Calculated properties

- Ca2OBrI [C2/m, no. 12]: r2SCAN+D4 m_h* (harmonic average over directions) 0.885 mₑ
- Ca2Nb2O7 [C2/m]: GGA-PBEsol (remark: doubtful) m_h* (harmonic average over directions) 1.772 mₑ
- K4SeS3 [P3m1]: r²SCAN m_h* (harmonic average over directions) 1.135 mₑ, highest zone-center phonon frequency of the computed cell 452.4 cm^-1, energy relative to the composition-weighted average of KS and KSe in their P63/mmc forms 4.922 meV/atom
- Sr2CaB2O6 [C2/m]: r²SCAN (remark: doubtful) m_h* (harmonic average over directions) 1.670 mₑ
- BaSrMgB2S6 [Cm, no. 8]: WC (remark: doubtful) m_h* (harmonic average over directions) 0.649 mₑ
- Li2InAlSeS3 [P1]: GGA-PBEsol m_h* (harmonic average over directions) 0.701 mₑ, Hill shear modulus 17.74 GPa, VRH Young's modulus 46.55 GPa, highest zone-center phonon frequency of the computed cell 426.7 cm^-1, energy relative to the composition-weighted average of Li2InAlSe4 and Li2InAlS4 in their I-4 forms 2.366 meV/atom, Poisson's ratio from the Hill-averaged bulk and shear moduli 0.312
- In2SeS [R3m, no. 160]: SCAN+rVV10 m_h* (harmonic average over directions) 0.320 mₑ
- ScIn2YN4 [C2/m]: MS0 (remark: doubtful) m_h* (harmonic average over directions) 0.428 mₑ
- ZnHgSe2 [Cm, no. 8]: SCAN (remark: doubtful: the gap is so narrow that the bands may be inverted) m_h* (harmonic average over directions) 0.081 mₑ
- CsRbPdH2 [R3m]: N12 m_h* (harmonic average over directions) 3.214 mₑ
- P2Te2O7 [C2/m, no. 12]: r²SCAN (remark: doubtful) m_h* (harmonic average over directions) 1.659 mₑ
- LiGaSe2 [P-4m2, no. 115]: BEEF-vdW (remark: doubtful) m_h* (harmonic average over directions) 0.486 mₑ
- Mg3HgO4 [Cmmm, no. 65]: r²SCAN (remark: doubtful) m_h* (harmonic average over directions) 1.120 mₑ
- Ra3Sr3Te2O4 [P-1, no. 2]: GGA-PBEsol (remark: doubtful) m_h* (harmonic average over directions) 0.612 mₑ
- AgGaSnO4 [I-4]: GGA-PBEsol (remark: doubtful) m_h* (harmonic average over directions) 2.912 mₑ
- Sr2Ge4Te5S [C2/m]: r²SCAN m_h* (harmonic average over directions) 0.152 mₑ
- KGeP [P3m1, no. 156]: MS2 m_h* (harmonic average over directions) 0.423 mₑ
- HgCd2S2Se [I-4m2, no. 119]: r²SCAN m_h* (harmonic average over directions) 0.206 mₑ, Hill shear modulus 15.59 GPa, VRH Young's modulus 42.86 GPa, C11 84.41 GPa, C12 35.89 GPa
- Y2Sc2GaN5 [Immm, no. 71]: GGA-PBEsol m_h* (harmonic average over directions) 0.396 mₑ
- Al6P5As [Pmm2, no. 25]: r²SCAN m_h* (harmonic average over directions) 0.437 mₑ
- Mg4SnS4Te [R3m, no. 160]: r²SCAN m_h* (harmonic average over directions) 0.508 mₑ
- MgCdZnSe3 [Imm2, no. 44]: GGA-PBEsol m_h* (harmonic average over directions) 0.299 mₑ, Hill shear modulus 18.20 GPa, VRH Young's modulus 49.09 GPa, Poisson's ratio from the Hill-averaged bulk and shear moduli 0.349, longitudinal acoustic velocity (polycrystalline average) 4.051 km/s
- RbKPtC2 [P3m1]: r²SCAN (remark: doubtful) m_h* (harmonic average over directions) 0.461 mₑ
- Cd2Zn5Te7 [R3m]: GGA-PBEsol m_h* (harmonic average over directions) 0.227 mₑ, Hill shear modulus 20.00 GPa, VRH Young's modulus 52.50 GPa, C11 73.90 GPa, C12 34.55 GPa
- Al4TeSeS2Br4 [P1, no. 1]: DFT-LDA m_h* (harmonic average over directions) 1.225 mₑ
- Ga2GeSe [I-42d, no. 122]: PBEsol+D3(BJ) (remark: doubtful) m_h* (harmonic average over directions) 0.087 mₑ
- SrPbSb2O4Cl2 [Amm2]: optB86b-vdW (remark: doubtful) m_h* (harmonic average over directions) 3.071 mₑ
- MgCd3S2TeSe [Cm, no. 8]: r²SCAN m_h* (harmonic average over directions) 0.389 mₑ, highest zone-center phonon frequency of the computed cell 319.7 cm^-1, energy relative to the composition-weighted average of MgCd3S2Se2 and MgCd3S2Te2 in their Fmm2 forms 1.674 meV/atom
- Pb4CdSTe4 [R3m]: r²SCAN m_h* (harmonic average over directions) 0.247 mₑ
- SrPbNb2O8 [C2/m, no. 12]: GGA-PBEsol (remark: doubtful) m_h* (harmonic average over directions) 1.846 mₑ
- MgZnSi2P4 [Cm, no. 8]: GGA-PBEsol (remark: doubtful) m_h* (harmonic average over directions) 0.558 mₑ
- BaSrMo2O8 [I-4m2, no. 119]: LDA+U (remark: doubtful) m_h* (harmonic average over directions) 2.213 mₑ